First-principles data

r²SCAN run on Si solute at the Σ5(310)[001] STGB in fcc Al, on an Al site at a distance of 1.3 Å from the grain boundary plane, 1 solute atom per 1.01 nm² of boundary (remark: this method missed its lab check) finished: solute segregation energy, referenced to a substitutional site in bulk Al (negative values favour segregation) = -0.29 eV
r2SCAN-D4//PBE0-D3(BJ) run on gas-phase reaction Ir(EtCp)(cod) → Ir(EtCp) + cod, cod: 1,5-cyclooctadiene (remark: not checked against measurements) finished: bond dissociation energy at 298 K (as an enthalpy) = 491.8 kJ mol⁻¹
HSE run on monoclinic HfO2 (space group P21/c), Mg on Hf's site, net spin 2 μB at charge +2 and 1 μB at charge +1 (remark: the same atoms are lower as another defect; the host also self-traps holes; such energies were too low in their lab check) finished: optical ionization energy (vertical) for hole detrapping from charge +2 = 1.39 eV
PBE0-D3(BJ)//ωB97X-D3(BJ) run on gaseous AlH2(NMe3), name: dihydrido(trimethylamine)aluminium (remark: not checked against measurements) finished: ionisation energy (vertical) = 6.20 eV, adiabatic ionisation energy = 5.32 eV, EA (adiabatic) = 0.18 eV, anion vertical electron detachment energy (VEDE) = 0.54 eV
transition-state theory on HSE06-D3(BJ)//r2SCAN+rVV10 run on a-Si3N4 with an areal density of 4.3 per nm² for NH2 and 4.3 per nm² for NH, MoO2Cl2 adsorbed on a full inhibitor layer of butanoic acid (bound by nPrCOOH + NH2* → C4H7O2* + NH3; 4.3 per nm²), A = 1.16 nm², P = 10 Pa (remark: not checked against measurements; one patch of a glass that a learned potential made; the slab has a lower form; with estimated vibrations) finished: log10 of the equilibrium fractional coverage by the intact molecule at 400 °C, ignoring reactions = -4.9
harmonic transition-state theory on rev-vdW-DF2 run on CH3CH* → CH2CH* + H* on Cu(111) (remark: this method missed its lab check on barriers) finished: 200 °C forward rate constant, log10(k/s⁻¹) = 5.1, 300 °C forward rate constant, log10(k/s⁻¹) = 6.4, 400 °C forward rate constant, log10(k/s⁻¹) = 7.3, log10 of the reverse rate coefficient in s⁻¹ per surface site at 300 °C, for unit coverages of the reacting species = 7.0
GGA-PBEsol run on oxygen at the coincidence-lattice interface of iridium (111) with the nitrogen-terminated (0001) face of WC-type TaN, one impurity atom per 1.02 nm², near-coincidence match of 16:13 surface cells, in-plane rotation 13.9°, misfit accommodated by straining TaN 2.7% and 2.7% (remark: the same calculation in r2SCAN missed its lab check; an idealized interface, with no sites tried inside the TaN; the fracture surfaces are metastable) finished: Rice-Wang ΔW_sep per solute, solute retained on the cleaved TaN surface (< 0 embrittling) = -3.20 eV
ωB97M-V//ωB97X-D3(BJ) run on PtCl2(CO)2 + Zn(C2H5)2 → Pt(C2H5)Cl(CO)2 + Zn(C2H5)Cl (gas-phase ligand exchange) (remark: not checked against measurements) finished: 298 K activation enthalpy for the singlet channel measured from the separated-reactant asymptote = 20.7 kJ mol⁻¹
BEEF-vdW on rescaled rev-vdW-DF2 geometries run on Sb_Si defect 4.4 Å beneath the Co/Si-terminated (100) surface of CoSi (remark: the same calculation in rev-vdW-DF2 missed its lab check on pure metals; the clean slab may be magnetic) finished: ΔE for host + SbH3(g) → host with Sb in place of one Si + 3/2 H2(g) + Si(s) = 1.34 eV
DFT-LDA run on Ca/Zr co-substituted wurtzite AlN with cation-site fractions of 8.33% Ca and 8.33% Zr, (0001) film, +1% biaxial strain, one Al40Ca4Zr4N48 SQS (remark: the same calculation in r2SCAN+rVV10 missed its lab check) finished: k_t² = 15.3 %
r2SCAN + T-matrix and Boltzmann transport run on zincblende AlP (space group F-43m, cubic), H_P, neutral, H relaxed off-center, resembling a vacancy-interstitial pair (remark: this method missed its lab check) finished: n_defect for a 10% reduction in κL at 300 K = 3.5e+18 cm^-3, n_defect for a 50% reduction in κL at 300 K = 4.7e+19 cm^-3
r²SCAN run on polar Pca2₁ phase of Hf0.5Zr0.5O2 with 6.25 cat.% Ge, +1% biaxially strained (001) film, disorder represented by a single Hf15Zr15Ge2O64 SQS, concerted polarization flip via Pbcm as the oxygens pass between cations from one side of their plane to the other (remark: not checked against measurements) finished: energy barrier for polarization reversal = 205.0 meV per formula unit, energy of the switched state relative to the initial state, with the dopant sites unchanged = -0.8 meV per formula unit, spontaneous polarization Ps (half the switched charge along c) = 81.6 μC cm⁻²
HSE06 ΔSCF on r2SCAN geometries run on amorphous indium gallium oxide with an atomic In:Ga ratio of 1:1, O atom (neighbours Ga at 1.88 Å (which has 4 O), In at 2.06 Å (5 O), Ga at 2.17 Å (4 O); 2.84 Å from the defect) at an O vacancy holding one H (charge +1; as H on metal; the missing O was bonded to 1 In and 2 Ga; nearest metals Ga at 1.8 Å, Ga at 2.2 Å, In at 2.5 Å, Ga at 2.8 Å and In at 3.6 Å) (remark: not checked against measurements; a learned potential made the glass; without the cell's charged background, about 0.2 eV higher per unit of positive charge) finished: core-electron binding energy shift ΔCEBE of O 1s from the O mean in the defect-free film = -0.27 eV
HSE06 ΔSCF on r2SCAN+rVV10 geometries run on a-Al2O3 with OH coverage of 7.2 nm⁻², surface O atom (bonded to H and Al, and to Ge of the adsorbate; 0.1 Å below the adsorbate-free surface's top heavy atom) beside intact adsorbed GeCl4, 0.90 nm⁻² coverage (remark: its lab check passed, but had no case like this; one small patch, and a learned potential made the glass; the surface is metastable, as it has a lower form; a bond of the surface opens) finished: O 1s XPS binding energy referred to the vacuum level of the surface before adsorption and calibrated to a single measured peak = 537.65 eV, O 1s core-level shift with respect to the substrate line = 1.66 eV
rev-vdW-DF2 on r2SCAN+rVV10 geometries run on amorphous-phase SiO2, reaction Si-O + HCl → Si-Cl + H-O of one molecule with one Si-O bond, attack at the Si of one SiO4 unit, 1.61 Å bond taken as typical, leaving O shared by 2 Si with a bridging angle of 158° (remark: not checked against measurements; a learned potential made the glass) finished: insertion energy of the intact molecule from the gas phase to a site beside the bond in the empty glass = 0.16 eV
r²SCAN run on substitutional F at the O site in a-InGaZnO with In:Ga:Zn = 2:1:3, oxygen position formerly bound to four indium atoms at 2.15, 2.18, 2.22 and 2.28 Å, Fermi level at the bottom of the conduction band, relative to half a molecule each of F2 and O2 (remark: a learned potential made the glass; not checked against measurements; one site in one model) finished: energy of formation for charge state +1 = -1.63 eV